Computed values

With r2SCAN on HSE06 geometries, we obtain for Pd on the Ti site in rutile TiO$_{2}$ (charge +1, spin 1/2, about C1 symmetry, nucleus: Ti with 6 O at 1.82 to 2.19 Å, 2.19 Å from the atom with the most spin) (remark: hardly checked against measurements for such a metal; a lower, rearranged state exists; in a test radical the isotropic part was over 25% off the all-electron value) an isotropic ⁴⁷Ti hyperfine coupling a of 2.59 MHz and an axial ⁴⁷Ti hyperfine coupling b (A∥ = a + 2b) of -0.13 MHz.